{"formula": "tetragonal YCo₂P₂", "sg": "I4/mmm", "case": "(100)-plane biaxial strain: -2.4%", "xc": "revTPSS", "N(E) within ~0.2 eV of E_F [states/eV per atom]": 0.382, "spin polarisation in the vicinity of the Fermi level [%]": -0.47, "maximum local spin moment [Bohr magnetons]": 0.673}
{"formula": "tetragonal Mg₂Sc₂Ir₄B", "sg": "I4/mmm", "xc": "MGGAC", "N(E) within ~0.2 eV of E_F [states/eV per atom]": 0.245}
{"formula": "trigonal V₂PdAgS₄", "sg": "P3̄m1", "xc": "hybrid DFT (HSE06)", "N(E) within ~0.2 eV of E_F [states/eV per atom]": 0.213}
{"formula": "cubic AgCu", "sg": "Pm3̄m", "case": "fixed PdCu cell", "xc": "DFT-PBEsol", "N(E) within ~0.2 eV of E_F [states/eV per atom]": 0.285}
{"formula": "tetragonal AgLaRu₂Ge₂", "sg": "P4mm", "xc": "rev-vdW-DF2", "N(E) within ~0.2 eV of E_F [states/eV per atom]": 0.327}
{"formula": "rhombohedral Cu₂Ga₂O₅", "sg": "R3m", "xc": "DFT-PBEsol", "N(E) within ~0.2 eV of E_F [states/eV per atom]": 0.667, "spin polarisation in the vicinity of the Fermi level [%]": -50.99, "maximum local spin moment [Bohr magnetons]": 0.584}
{"formula": "hexagonal Au₃Ag₂In", "sg": "P6̄m2", "xc": "HISS", "N(E) within ~0.2 eV of E_F [states/eV per atom]": 0.215}
{"formula": "cubic MgTaCu₄", "sg": "F4̄3m", "xc": "vdW-DF-C09", "N(E) within ~0.2 eV of E_F [states/eV per atom]": 0.692}
{"formula": "trigonal CsNaHgF₆", "sg": "P3m1", "xc": "DFT-PBEsol", "remark": "doubtful: the average over energy may be far from the value at the Fermi level itself, and can even change the other way", "N(E) within ~0.2 eV of E_F [states/eV per atom]": 0.898}
{"formula": "VMoN", "sg": "P4/nmm", "xc": "DFT-PBEsol", "N(E) within ~0.2 eV of E_F [states/eV per atom]": 0.555, "ħω_p (directional average) [eV]": 3.954, "in-plane Drude plasma frequency [eV]": 4.103, "Drude plasma frequency for light polarized along c [eV]": 3.638, "orientationally averaged ρλ figure of merit [10⁻¹⁶ Ω m²]": 11.50, "(ρλ)_ab [10⁻¹⁶ Ω m²]": 10.98}
{"formula": "CrIrSe", "sg": "Cmcm", "xc": "optB88-vdW", "N(E) within ~0.2 eV of E_F [states/eV per atom]": 0.465}
{"formula": "tetragonal La₂Y₂Pt₂O", "sg": "I4/mmm", "xc": "LAK", "remark": "doubtful: the average over energy may be far from the value at the Fermi level itself, and can even change the other way", "N(E) within ~0.2 eV of E_F [states/eV per atom]": 0.688}
{"formula": "tetragonal Au₂HgGeTe₄", "sg": "I4̄2m", "case": "+1% [100] uniaxial strain, lateral dimensions fixed", "xc": "DFT-PBEsol", "N(E) within ~0.2 eV of E_F [states/eV per atom]": 0.175, "strain energy per atom [meV/atom]": 0.627, "longitudinal stress in uniaxial tension (+) or compression (−) [GPa]": 0.647}
{"formula": "hexagonal zirconium disilicide (ZrSi₂)", "sg": "P6₂22", "xc": "DFT (LDA)", "N(E) within ~0.2 eV of E_F [states/eV per atom]": 0.467}
{"formula": "orthorhombic Mn₃Mo", "sg": "Immm", "case": "(001)-plane biaxial strain: -1.6%", "xc": "WC", "N(E) within ~0.2 eV of E_F [states/eV per atom]": 1.364, "Fermi-surface average of v_F [10⁵ m/s]": 2.396, "spin polarisation in the vicinity of the Fermi level [%]": 51.00, "maximum local spin moment [Bohr magnetons]": 1.535}
{"formula": "hexagonal scandium monoselenide (ScSe)", "sg": "P6₃mc", "xc": "DFT (r2SCAN)", "N(E) within ~0.2 eV of E_F [states/eV per atom]": 1.651, "Fermi-surface average of v_F [10⁵ m/s]": 1.464, "ħω_p (directional average) [eV]": 2.578, "in-plane Drude plasma frequency [eV]": 2.315, "Drude plasma frequency for light polarized along c [eV]": 3.036, "orientationally averaged ρλ figure of merit [10⁻¹⁶ Ω m²]": 12.66}